First-principles data

In4GaP5 (R3m) / PBE / m_h* (harmonic average over directions) 0.110 m_e / G_VRH 33.41 GPa / VRH Young's modulus 84.89 GPa / second-order elastic constant C11 111.1 GPa / second-order elastic constant C12 38.72 GPa
GaAlNP (R3m), (11-20) face, t_film = 3.5 Å / PBE / calculated energy band gap 2.40 eV
GeTiO3 (R-3), nanosheet, 1L nanosheet / HSE06 / calculated energy band gap 2.74 eV
ordered Rb0.5K0.5Cl (P4/mmm), (1 1 0) face, t_film = 16.4 Å / PBE / calculated minimum vertical band gap 4.762 eV